HSE06 run on Ir6CoGa5 (Immm), neutral V_Ir defect (8-fold site), 24-atom cell, from the pure elements (remark: doubtful: it includes the strain energy of another functional's geometry) finished: E_f = 1.13 eV
PBEsol run on SrCaAuO2Cl (P2/m) finished: V/N = 20.0 Å³/atom
SG4 run on inverse perovskite Ca3SnO, Ge_Sn defect, 1 in 8 finished: substitution energy E_sub = 0.44 eV
r²SCAN+D3(BJ) run on RhNbO4 (P2/c), (010) face, 17.1 Å film finished: surface energy σ = 1.83 J/m²
r²SCAN+SOC run on Sc5SnBi4 (I4/m), (110) surface, 13.2 Å film (remark: doubtful: it includes the strain energy of another functional's geometry) finished: surface energy σ = 0.80 J/m²
HSEsol run on CoNi2Ga6 (P-3m1), neutral He_i defect, 36-atom cell (remark: doubtful: the cell's symmetry or starting geometry may have kept it from a lower structure) finished: DOS within ~0.4 eV of EF = 0.333 states/eV per atom
r2SCAN run on Hf3Ta2Ge3 (P6_3/mcm), Sn_Ge defect, 1 in 12 finished: lattice constant a = 7.877 Å, lattice constant c = 5.409 Å, ⟨d⟩ from the doped site to its 11 NNs = 2.925 Å, change in cell volume per atom = 1.287 %
HISS run on Cu2HgIn2S5 (Cm), (010) face, 3.9 Å film finished: ionisation energy = 5.99 eV
PBEsol run on MgCu2Se2 (R-3m), (10-11) face, 10.0 Å film finished: surface energy σ = 0.49 J/m²
HSE06 run on NaLa2TlSe4 (P2/m) finished: calculated VBM–CBM gap = 2.08 eV
MACE-MPA-0 (machine-learned potential) run on V3Co7 (C2/m) (remark: without LO-TO splitting) finished: highest phonon wavenumber at q = 0 (without LO–TO splitting) = 262 cm⁻¹
r2SCAN run on Ba3In2Ge4 (C2/m) finished: formation energy from the elements = -0.61 eV/atom
r2SCAN run on TaW2MoP4 (P3m1), Bi_W defect (site 1 of 2), 1 in 8 finished: substitution energy E_sub = 5.38 eV
PBEsol run on strontium dialuminate (C2/c), H_O defect (site 1 of 4), 1 in 28 finished: substitution energy E_sub = 6.98 eV
PBEsol run on CoAl2 (P4/mmm), neutral Al interstitial, 24-atom cell, Al-rich finished: E_f = 0.98 eV
PBEsol run on Cs2NbCl4I2 (I4/mmm), (100) face, 3.9 Å film finished: surface energy σ = 0.10 J/m²
PBEsol+DMFT run on cesium copper tribromide (I4/mmm), neutral V_Br defect (site 1 of 2), 30-atom cell finished: largest local d moment surviving at long times in the paramagnet = 0.041 Bohr magnetons, highest instantaneous on-site magnetic moment of the d electrons = 0.395 Bohr magnetons
evGW0@r²SCAN run on Ba3ZnN2O (P4/mmm) finished: calculated largest spacing between adjacent energy levels near the Fermi level = 0.810 eV, calculated HOMO-LUMO gap = 0.810 eV
r2SCAN run on RbTl2NbSe4 (I-42m) finished: median energy of optical excitations = 4.498 eV
PBEsol run on Pd7InSb2As2 (C2/m), Ga_As defect, 1 in 8 finished: DOS within ~0.4 eV of EF = 0.386 states/eV per atom
PET-OMat-S (machine-learned potential) run on TbIr2B2 (Fddd), (100) face, 8.7 Å film finished: surface energy σ = 1.74 J/m²
PBEsol+DMFT run on corundum-type titanium(III) oxide, Al_Ti defect, 1 in 16 finished: largest local d moment surviving at long times in the paramagnet = 0.402 Bohr magnetons, highest instantaneous on-site magnetic moment of the d electrons = 1.430 Bohr magnetons
PET-MAD-S 1.6 (machine-learned potential) run on AlB2-type ZrB2 (P6/mmm), Br substituting for B, 1 in 16 finished: substitution energy E_sub = 7.44 eV
HSE06 run on P2WO8, Si substituting for P in a sheet, 1 in 6 (remark: doubtful) finished: ionisation energy = 10.99 eV